Simulation summary

DFT-r2SCAN gives MgCd2S3 in Cmc21, no. 36 a K0 of 60 GPa.

r2SCAN+rVV10 predicts that rubidium calcium trichloride in R-3c, no. 167 has a magnetic moment per atom of 0.0 μ_B/atom.

DFT-r2SCAN gives Hf2MoIr in Fm-3m, no. 225 a crystallographic density Dx of 15.34 g cm⁻³, an energy above the convex hull of competing phases of 12 meV per atom, a cohesive energy Ec of 7.01 eV per atom and a DOS(EF) of 0.85 per eV per atom.

HSE06, with r2SCAN's spin-orbit correction gives pyrite-type ZnSe2 in Pa-3 a calculated absorber band gap in the cell of 1.65 eV.

HSEsol gives CaSb2Te4 in R-3m a calculated band gap of 0.8 eV.

HSE06, without spin-orbit coupling predicts that Mg2ZnP2 in P3m1, no. 156 has a calculated absorber band gap in the cell of 1.65 eV.

DFT-r2SCAN predicts that HfAl4C4 in P-3m1, no. 164 has a crystallographic density Dx of 5.28 g cm⁻³, an energy above the convex hull of competing phases of 15 meV per atom, a cohesive energy Ec of 6.09 eV per atom and a DOS(EF) of 0.03 per eV per atom.

DFT-r2SCAN gives MgRh2Sb(331) surface in Fm-3m, no. 225 a surface energy of 0.9 J/m2.